r2SCAN gives SnSi$_4$Ge$_5$ (Imm2) (biaxially strained by +2% in the (001) plane, cell otherwise fixed) an elastic strain energy of 9.336 meV/atom and a mean in-plane normal stress in the tension-positive convention of 3.331 GPa.

LDA gives 2H-PbI$_2$ (biaxial ε$_∥$ = -1.5%, (0001) plane) an elastic strain energy of 1.660 meV/atom and a mean in-plane normal stress in the tension-positive convention of -0.459 GPa.

WC predicts that ScInN$_2$ (R$\bar{3}$m) (biaxial ε$_∥$ = -2.4%, (0001) plane) has an elastic strain energy of 19.76 meV/atom and a mean in-plane normal stress in the tension-positive convention of -11.46 GPa.

PBE predicts that Ge$_2$Sb$_2$Te$_5$ (Cm) (biaxial ε$_∥$ = -1%, (001) plane) (remark: doubtful) has an elastic strain energy of 1.776 meV/atom.

SevenNet-l3i5 (machine-learned potential) gives NaLi$_2$F$_3$ (I4/mmm) (-2% [001] uniaxial strain) an elastic strain energy of 1.171 meV/atom and a σ$_{uniaxial}$ (tensile > 0) of -1.887 GPa.

GFN1-xTB (tight binding) gives Ge$_5$Si$_3$ (Cm) (-1% [010] uniaxial strain) an elastic strain energy of 0.831 meV/atom and a σ$_{uniaxial}$ (tensile > 0) of -1.089 GPa.

rev-vdW-DF2 predicts that a sheet of WMo2S6 (+1.6% biaxial strain in its plane) has an elastic strain energy of 8.054 meV/atom and an average in-plane stress (tensile positive) of 2.689 N/m.

rigid-ion Morse (force field) predicts that MgZn$_2$O$_3$ (Cmc2$_1$) (biaxial ε$_∥$ = +2%, (010) plane) has an elastic strain energy of 4.257 meV/atom and a mean in-plane normal stress in the tension-positive convention of 2.922 GPa.

optB88-vdW gives CdHgSSe (P3m1) (biaxial ε$_∥$ = -2%, (0001) plane) an elastic strain energy of 5.512 meV/atom and a mean in-plane normal stress in the tension-positive convention of -1.541 GPa.

PBE predicts that Al$_2$AsSb (R3m) (+2.4% [0001]/[1$\bar{1}$00] shear strain) has an elastic strain energy of 1.396 meV/atom and a stress in shear of 0.691 GPa.

rigid-ion Morse (force field) gives GeSiO4 (Cmmm) (+0.5% uniaxial strain along [100]) an elastic strain energy of 0.236 meV/atom and a σ$_{uniaxial}$ (tensile > 0) of 1.683 GPa.

revPBE+D3(BJ) predicts that ZnSnPAs (Pmm2) (-1% uniaxial strain along [010]) has an elastic strain energy of 0.746 meV/atom and a σ$_{uniaxial}$ (tensile > 0) of -1.011 GPa.

PBE predicts that cubic perovskite SrNbO$_3$ (Pm$\bar{3}$m) (biaxial ε$_∥$ = -2.4%, (001) plane) (remark: doubtful) has an elastic strain energy of 18.92 meV/atom.

LDA predicts that 2H-SnS$_2$ (+0.75% [11$\bar{2}$0]/[0001] shear strain) (remark: doubtful: it includes the strain energy of another functional's geometry) has an elastic strain energy of 0.026 meV/atom.

PET-OMAD-S (machine-learned potential) gives TiNbAlC (P-6m2) (+1.6% biaxial strain in the (0001) plane) an elastic strain energy of 6.499 meV/atom and a mean in-plane normal stress in the tension-positive convention of 4.520 GPa.

PBE gives SrIn$_2$SbP (P6$_3$mc) (uniaxial [0001] strain of +1.5%, laterally clamped) an elastic strain energy of 1.536 meV/atom and a σ$_{uniaxial}$ (tensile > 0) of 1.076 GPa.

SevenNet-l3i5 (machine-learned potential) predicts that In$_4$SbAs$_3$ (P3m1) (biaxially strained by +1.6% in the (0001) plane, cell otherwise fixed) has an elastic strain energy of 5.089 meV/atom and a mean in-plane normal stress in the tension-positive convention of 1.575 GPa.

MACE-MPA-0 (machine-learned potential) predicts that a two-dimensional structure of WMoSe$_4$ (uniaxially strained in-plane by +0.75%, normal to a shortest lattice vector) has an elastic strain energy of 0.597 meV/atom and a σ$_{2D}$ (uniaxial, tensile positive) of 0.795 N/m.

r2SCAN predicts that TiHf$_2$O$_6$ (C222) (+3.6% [100]/[010] shear strain) has an elastic strain energy of 1.567 meV/atom and a stress in shear of 0.612 GPa.

GFN1-xTB (tight binding) gives Al2GaP2As (P3m1) (+1.5% biaxial strain in the (10-10) plane) an elastic strain energy of 3.598 meV/atom and a mean in-plane normal stress in the tension-positive convention of 1.742 GPa.

Stillinger-Weber (force field) predicts that a two-dimensional structure of WMoTe$_4$ (uniaxially strained in-plane by -0.75%, normal to a shortest lattice vector) has an elastic strain energy of 0.539 meV/atom and a σ$_{2D}$ (uniaxial, tensile positive) of -0.623 N/m.

PET-OMat-S+D3(BJ) (machine-learned potential) gives BiSbSeTe2 (R3m) (+2.4% biaxial strain in the (0001) plane) an elastic strain energy of 7.950 meV/atom and a mean in-plane normal stress in the tension-positive convention of 1.607 GPa.

rigid-ion Morse (force field) gives Ba2TiSi2O8 (P4bm) (-2.25% biaxial strain in the (100) plane, other dimensions held) an elastic strain energy of 9.388 meV/atom and a mean in-plane normal stress in the tension-positive convention of -4.826 GPa.

PBE predicts that AlB$_3$P$_4$ (P$\bar{4}$3m) (+1% [111] uniaxial strain) has an elastic strain energy of 1.177 meV/atom and a σ$_{uniaxial}$ (tensile > 0) of 2.687 GPa.